{"formula": "MgInAlO4", "sg": "R3m", "xc": "SevenNet-l3i5 (machine-learned potential)", "remark": "without LO-TO splitting", "highest-frequency Γ mode without LO–TO splitting [cm-1]": 670}
{"formula": "trigonal indium gallium antimonide InGaSb2", "sg": "P3m1", "xc": "DFT-PBE", "remark": "without LO-TO splitting", "highest-frequency Γ mode without LO–TO splitting [cm-1]": 195}
{"formula": "trigonal Zn2NCl", "sg": "P3m1", "xc": "PET-OMAD-S+D3(BJ) (machine-learned potential)", "remark": "without LO-TO splitting", "highest-frequency Γ mode without LO–TO splitting [cm-1]": 606}
{"formula": "ScIn2GaO6", "sg": "P-6m2", "xc": "SevenNet-l3i5 (machine-learned potential)", "remark": "without LO-TO splitting", "highest-frequency Γ mode without LO–TO splitting [cm-1]": 611}
{"formula": "rhombohedral magnesium cadmium selenide Mg4CdSe5", "sg": "R3m", "xc": "DFT-PBE", "remark": "without LO-TO splitting", "highest-frequency Γ mode without LO–TO splitting [cm-1]": 314}
{"formula": "trigonal Co-Cu compound CoCu", "sg": "P-3m1", "xc": "MACE-MPA-0 (machine-learned potential)", "remark": "without LO-TO splitting", "highest-frequency Γ mode without LO–TO splitting [cm-1]": 247}
{"formula": "monoclinic sodium lithium aluminum oxide NaLiAl2O4", "sg": "C2/m", "xc": "SevenNet-l3i5 (machine-learned potential)", "remark": "without LO-TO splitting", "highest-frequency Γ mode without LO–TO splitting [cm-1]": 670}
{"formula": "monoclinic hafnium tantalum selenide HfTaSe4", "sg": "C2/m", "xc": "PBE+D3(BJ)", "remark": "without LO-TO splitting", "highest-frequency Γ mode without LO–TO splitting [cm-1]": 244}
{"formula": "orthorhombic Ti-Ta-W compound TiTaW2", "sg": "Cmm2", "xc": "DFT (LDA)", "remark": "without LO-TO splitting", "highest-frequency Γ mode without LO–TO splitting [cm-1]": 229}
{"formula": "trigonal palladium nickel bismuth antimonide PdNiBiSb", "sg": "P3m1", "xc": "PET-OMat-S (machine-learned potential)", "remark": "without LO-TO splitting", "highest-frequency Γ mode without LO–TO splitting [cm-1]": 204}
{"formula": "HfZrN2", "sg": "C2/m", "xc": "PET-OMAD-S (machine-learned potential)", "remark": "without LO-TO splitting", "highest-frequency Γ mode without LO–TO splitting [cm-1]": 549}
{"formula": "monoclinic hafnium zirconium silicide HfZrSi2", "sg": "P21/m", "xc": "PET-OMat-S (machine-learned potential)", "remark": "without LO-TO splitting", "highest-frequency Γ mode without LO–TO splitting [cm-1]": 389}
{"formula": "orthorhombic zirconium tin sulfide ZrSnS4", "sg": "Imma", "xc": "MACE-MPA-0+D3(BJ) (machine-learned potential)", "remark": "without LO-TO splitting", "highest-frequency Γ mode without LO–TO splitting [cm-1]": 328}
{"formula": "trigonal Zn2PI", "sg": "P3m1", "xc": "DFT-PBEsol", "remark": "without LO-TO splitting", "highest-frequency Γ mode without LO–TO splitting [cm-1]": 352}
{"formula": "KLaTi2O6", "sg": "I-42m", "xc": "SevenNet-0 (machine-learned potential)", "remark": "without LO-TO splitting", "highest-frequency Γ mode without LO–TO splitting [cm-1]": 765}
{"formula": "MnFeGe4", "sg": "I422", "xc": "PET-OMat-S (machine-learned potential)", "remark": "without LO-TO splitting", "highest-frequency Γ mode without LO–TO splitting [cm-1]": 301}
{"formula": "monoclinic yttrium scandium indium nitride YSc2In2N5", "sg": "C2/m", "xc": "DFT-r2SCAN", "remark": "without LO-TO splitting", "highest-frequency Γ mode without LO–TO splitting [cm-1]": 593}
{"formula": "orthorhombic Cd3SSeTe", "sg": "Imm2", "xc": "Stillinger-Weber (force field)", "remark": "without LO-TO splitting", "highest-frequency Γ mode without LO–TO splitting [cm-1]": 363}
{"formula": "monoclinic scandium aluminum nitride Sc4AlN5", "sg": "C2/m", "xc": "DFT-PBEsol", "remark": "without LO-TO splitting", "highest-frequency Γ mode without LO–TO splitting [cm-1]": 652}
{"formula": "orthorhombic iron cobalt boride FeCoB2", "sg": "Pmn21", "xc": "PET-OMat-S (machine-learned potential)", "remark": "without LO-TO splitting", "highest-frequency Γ mode without LO–TO splitting [cm-1]": 731}
{"formula": "orthorhombic Co-Pt-Ni compound CoPt2Ni", "sg": "Pmmm", "xc": "PET-OMat-S (machine-learned potential)", "remark": "without LO-TO splitting", "highest-frequency Γ mode without LO–TO splitting [cm-1]": 225}
{"formula": "orthorhombic Cu3BrI2", "sg": "Imm2", "xc": "DFT-PBE", "remark": "without LO-TO splitting", "highest-frequency Γ mode without LO–TO splitting [cm-1]": 147}
{"formula": "monoclinic RuCoGeSi", "sg": "P21", "xc": "SevenNet-l3i5 (machine-learned potential)", "remark": "without LO-TO splitting", "highest-frequency Γ mode without LO–TO splitting [cm-1]": 380}
{"formula": "rhombohedral W-Mo compound WMo6", "sg": "R-3", "xc": "SevenNet-0 (machine-learned potential)", "remark": "without LO-TO splitting", "highest-frequency Γ mode without LO–TO splitting [cm-1]": 165}
{"formula": "trigonal barium calcium fluoride Ba2CaF6", "sg": "P-3m1", "xc": "PET-MAD-S 1.6 (machine-learned potential)", "remark": "without LO-TO splitting", "highest-frequency Γ mode without LO–TO splitting [cm-1]": 379}
{"formula": "MoGeSi", "sg": "Fdd2", "xc": "PET-MAD-S 1.6 (machine-learned potential)", "remark": "without LO-TO splitting", "highest-frequency Γ mode without LO–TO splitting [cm-1]": 356}
{"formula": "rhombohedral In4GaP3Sb2", "sg": "R3m", "xc": "PET-MAD-S 1.6 (machine-learned potential)", "remark": "without LO-TO splitting", "highest-frequency Γ mode without LO–TO splitting [cm-1]": 324}
{"formula": "monoclinic SnGeSeTe", "sg": "Cm", "xc": "PET-OMat-S (machine-learned potential)", "remark": "without LO-TO splitting", "highest-frequency Γ mode without LO–TO splitting [cm-1]": 161}
{"formula": "tetragonal scandium indium aluminum nitride Sc3InAlN5", "sg": "I4mm", "xc": "PET-OMat-S (machine-learned potential)", "remark": "without LO-TO splitting", "highest-frequency Γ mode without LO–TO splitting [cm-1]": 757}
{"formula": "trigonal RbKGeF6", "sg": "P3m1", "xc": "DFT-PBE", "remark": "without LO-TO splitting", "highest-frequency Γ mode without LO–TO splitting [cm-1]": 557}
{"formula": "orthorhombic Pt-Pd-Zn compound PtPdZn2", "sg": "Pmmm", "xc": "DFT-PBEsol", "remark": "without LO-TO splitting", "highest-frequency Γ mode without LO–TO splitting [cm-1]": 214}
{"formula": "TiNbC", "sg": "P3m1", "xc": "DFT-PBE", "remark": "without LO-TO splitting", "highest-frequency Γ mode without LO–TO splitting [cm-1]": 613}